First-principles data

Within PBEsol, a single Pt adatom on Pt(111) with 1/4 ML of adsorbed S (remark: not checked against measurements; the added element's arrangement is assumed) is found to have a hopping diffusion barrier in the easiest direction of 0.603 eV.
a single W adatom on Cu(111) with Sn in a quarter of its top layer was studied in PBEsol (remark: not checked against measurements; the adatom is metastable, as it's lower once it enters or rearranges the surface; functionals disagree on its spin; the added element's arrangement is assumed), where its hopping diffusion barrier in the easiest direction equals 0.626 eV and its barrier for exchange with a surface atom equals 1.016 eV.
Within RPBE, a single Ag adatom on Mo(110) under 1.5% of biaxial tension (remark: not checked against measurements) is found to have a hopping diffusion barrier in the easiest direction of 0.139 eV.